Simulation summary

Q: What does HSE06-D3(BJ)//r²SCAN+rVV10 give for the etch step (*O)2SiF(OH) + HF(g) + HF(g) → (*O)2SiF2 + HF(g) + H2O(g) (HF replacing OH, with a second HF as the proton's relay) on OH-terminated a-SiO2, 4.1 OH/nm² (reactant-state bonds at one Si centre: r(Si–F) = 1.59 Å, r(Si–O) = 1.59/1.61/1.63 Å, cell area = 1.45 nm²) (remark: not checked against measurements; one patch of a glass that a learned potential made; one site of one small amorphous model; the reference surface relaxed to a lower form; the surface is metastable, as it has a lower form)?
A: The co-adsorption energy of both molecules before reaction (negative if bound) is -0.95 eV, the reaction energy from the separated reactants to the separated products is -0.14 eV, the E(adsorbed products) − E(separated reactants) is -1.04 eV and the total desorption energy of both volatile products is 0.90 eV.

Q: What does r²SCAN+rVV10 give for the etch step (*Si)SiH2F + HF(g) + H2O(g) → *SiH + H2O(g) + SiH2F2(g) (HF breaking the last Si-Si back bond, with H2O as the proton's relay) on Si(111), with one H on each top Si atom (1.15 nm² cell) (remark: not checked against measurements)?
A: The co-adsorption energy of the two reactant molecules (negative if bound) is -0.84 eV, the reaction energy from separated reactants to separated products is -1.30 eV, the final-state energy relative to the separated reactants (products still adsorbed) is -1.68 eV and the energy cost of releasing both volatile products from the surface into the gas phase is 0.38 eV.

Q: What does HSE06-D3(BJ)//r²SCAN+rVV10 give for the etch step (*N)2SiF2 + HF(g) + H2O(g) → (*N)SiF3 + *NH + H2O(g) (HF breaking the Si-N back bond, with H2O as the proton's relay; once the site has reacted with 1 HF) on amorphous Si3N4 with 4.3 F and 4.3 NH per nm² (at the Si that starts bonded to F at 1.58, F at 1.58, N at 1.72 and N at 1.74 Å, whose 1.72 Å bond breaks, 1.16 nm² cell) (remark: not checked against measurements; one patch of a glass that a learned potential made; one site of one small amorphous model; the surface is metastable, as it has a lower form)?
A: The co-adsorption energy of the two reactant molecules (negative if bound) is -1.10 eV and the rxn energy (sep. reactants → sep. products, best site found) is -1.37 eV.